| Crystal | Space group | Method | Enthalpy of formation [eV atom⁻¹] |
|---|---|---|---|
| tetragonal SrRuIrP2 | I-4m2, no. 119 | r²SCAN | -1.02 |
| orthorhombic Ti7Zn2In3 | Fmmm, no. 69 | r²SCAN | -0.20 |
| tetragonal CsKCa2As2 | P4mm, no. 99 | r2SCAN+rVV10 | -1.04 |
| Y2Zn6Sn3 | P-62m | r²SCAN | -0.30 |